Computed values

FePtNi2 (#139), neutral Pt-on-Ni antisite defect (site 2 of 2), 48-atom cell, chemical potentials of the pure elements by MACE-MPA-0 (machine-learned potential) → ΔEf -0.02 eV
ZrPtIn (#216), neutral vacant In site, 24-atom cell, chemical potentials of the pure elements by GGA-PBEsol → ΔEf 2.65 eV
CaCoMnGe2 (I-4m2), neutral Ge-on-Mn antisite, 25-atom cell by r²SCAN (remark: doubtful: the run may have ended in a false, metastable or unconverged electronic or spin state) → D(E) averaged from about 0.4 eV below to about 0.4 eV above EF 0.554 states/eV per atom, spin polarization near the Fermi level -20.27 %, net spin magnetisation per cell 20.19 μB
ZnCdHg2Te4 (#111) by GGA-PBEsol → formation enthalpy -0.27 eV/atom
Fe3PtPd2 (#47), (110) facet, thickness t = 4.3 Å by BEEF-vdW → magnetic moment 1.71 μB per atom
ScNiAl4 (#11) by r²SCAN → a-axis length 3.956 angstrom, unit cell dimension b 6.526 angstrom, lattice parameter c 7.698 angstrom, ρ 3.658 g/cm^3, mean nearest-neighbour (NN) spacing 2.496 angstrom, angle between the a and c axes of the conventional cell 104.9 degrees
Ru5CoAl6 (P4/mmm), neutral Ru vacancy (site 3 of 3), 24-atom cell, from the pure elements by r²SCAN → ΔEf 1.46 eV
YSc4 (#139), (110) facet, thickness t = 9.3 Å by r²SCAN → D(E) averaged from about 0.2 eV below to about 0.2 eV above EF 2.445 states/eV per atom
CuInCrS4 (#74), neutral vacant In site, 28-atom supercell by PBEsol+DMFT → largest persistent d-electron local moment in the paramagnet 2.448 μB, maximum short-time (τ = 0) d-shell moment 2.873 μB
Nb4Sn3 (I4/mmm), (101) surface, 10.6 Å film by r²SCAN → D(E) averaged from about 0.2 eV below to about 0.2 eV above EF 0.696 states/eV per atom
Ag3VTe4 (#215), Se-on-Te substitution, 1 in every 16 substituted by HSE (remark: doubtful: it includes the strain energy of another functional's geometry) → energy of substitution -0.38 eV
Ir8Rh2Co (#12), (001) facet, thickness t = 11.6 Å by HISS → calculated Eg 0.00 eV
Cs2TeI4 (#139), (101) facet, thickness t = 12.9 Å by r²SCAN → electron affinity 3.28 eV
AuAg2Sn (#119) by MACE-MPA-0 (machine-learned potential) → bulk modulus B 74 GPa
SrIn2P2 (#166), (11-20) facet, thickness t = 8.2 Å by SOGGA (remark: doubtful: it includes the strain energy of another functional's geometry) → surface energy 0.78 J m-2
HfGeS (#129), (100) facet, thickness t = 3.6 Å by r²SCAN → D(E) averaged from about 0.2 eV below to about 0.2 eV above EF 0.526 states/eV per atom
Cs2SiH6 (#225), (110) facet, thickness t = 8.9 Å by N12 (remark: doubtful: it includes the strain energy of another functional's geometry) → surface energy 0.13 J m-2
Nb4VC5 (#12), (110) facet, thickness t = 11.8 Å by MACE-MPA-0 (machine-learned potential) → surface energy 2.52 J m-2
Ga3AlNP3 (#25), Ge-on-Al substitution, 1 in every 4 substituted by GGA-PBEsol → energy of substitution 1.53 eV
Fe5Rh3 (Im-3m) by PET-OMat-S (machine-learned potential) → G_Hill 67.79 GPa, isotropic Young's modulus in the Voigt–Reuss–Hill (VRH) scheme 181.6 GPa, elastic tensor component C11 231.5 GPa, elastic tensor component C12 166.5 GPa, elastic tensor component C44 110.4 GPa, νH 0.339
Y3O (#182), neutral interstitial O, 24-atom supercell by HISS → D(E) averaged from about 0.4 eV below to about 0.4 eV above EF 0.838 states/eV per atom
RbK2H2F (#139), neutral Rb-on-K antisite defect, 30-atom supercell by MN12-SX → calculated largest Eg near the Fermi energy 4.096 eV, calculated E_LUMO − E_HOMO 4.096 eV
CaMnCl6 (#5) by rVV10 → formation enthalpy -1.64 eV/atom
TiAl6 (#12), (100) facet, thickness t = 9.5 Å by TM → D(E) averaged from about 0.2 eV below to about 0.2 eV above EF 0.582 states/eV per atom